| Compound | Case | Method | Remark | A_iso(¹⁷⁷Hf) [MHz] | Dipolar ¹⁷⁷Hf hyperfine coupling constant T (A∥ = a_iso + 2T) [MHz] |
|---|---|---|---|---|---|
| baddeleyite-type hafnium dioxide | hafnium vacancy, charge -1, spin 1/2, about C1 symmetry, nucleus: Hf with 7 O at 2.02 to 2.26 Å, 3.1 Å from the atom with the most spin | PBEsol on HSE06 geometries | the state is in doubt; the isotropic part lacks core polarization | -5.66 | 0.53 |
| hafnon (hafnium orthosilicate) | hafnium vacancy, charge -1, spin 1/2, about C1 symmetry, nucleus: Hf with 8 O at 2.10 to 2.26 Å, 4.55 Å from the atom with the most spin | HSE06 | this charge is never the stable one; the isotropic part lacks core polarization | -1.19 | 0.06 |